crystal	space group	case	functional	remark	result
Zn4Sn4AsP5Sb2	P1	-	DFT (PBEsol)	-	heat of formation -0.1 eV per atom
MgInVCl6	P312	(11-20) surface, 6.3 Å film	DFT (PBEsol)	-	surface energy γ 0.2 J m-2
Ta$_7$In	Cmmm	-	DFT (PBEsol)	-	bulk elastic modulus 187 GPa
Sr8AuP5	I-4	neutral Sr vacancy (site 1 of 2), 28-atom cell, from the pure elements	HSE06 hybrid DFT	doubtful: it includes the strain energy of another functional's geometry	formation energy 4.3 eV
ordered Ge$_{0.75}$Si$_{0.25}$	P3m1	-	DFT (PBEsol)	-	calculated energy of the lowest unoccupied state relative to the highest occupied state 0.076 eV
Ta$_2$CoIrGe$_2$	Cmm2	-	MACE-MPA-0 (machine-learned potential)	-	polycrystalline transverse sound velocity 1.986 km s⁻¹; Debye temperature from elastic constants 256.5 K
Fr2MgS2	Ibam	-	r²SCAN+D3(BJ)	-	calculated largest energy gap near the Fermi level 2.757 eV; calculated energy of the lowest unoccupied state relative to the highest occupied state 2.757 eV
double perovskite Ba$_2$InSbO$_6$	-	Ge$_{\mathrm{In}}$ center, substitution level 1/4	r2SCAN meta-GGA	-	energy of substitution 1.7 eV